r²SCAN+rVV10 gives a (112̄2)-oriented surface of BaGeTeO₆ (P312, #149) a surface energy γ of 1.00 J m⁻².